First-principles data

Q: What does r2SCAN+rVV10 give for PaRbSe₄Tl₂ [P2/m]?
A: The minimum Pa–Se interatomic distance is 2.68 angstrom, the minimum Tl–Se interatomic distance is 3.15 angstrom and the minimum Rb–Se interatomic distance is 3.27 angstrom.

Q: What does r2SCAN give for Co2PdPt4Cu [P4mm]?
A: The minimum Co–Pt interatomic distance is 2.61 angstrom, the minimum Pt–Cu interatomic distance is 2.63 angstrom and the shortest Pd–Pd bond length is 2.71 angstrom.